First-principles data

FrPtF6 (R-3m) | r²SCAN (remark: without LO-TO splitting) | highest optical phonon frequency at Γ: 629 cm⁻¹
InGa2BPN3 (Cm) | GGA-PBEsol (remark: without LO-TO splitting) | highest optical phonon frequency at Γ: 991 cm⁻¹